| Formula | Functional | Bulk modulus [GPa] |
|---|---|---|
| L12 Au3Ag | r²SCAN | 140 |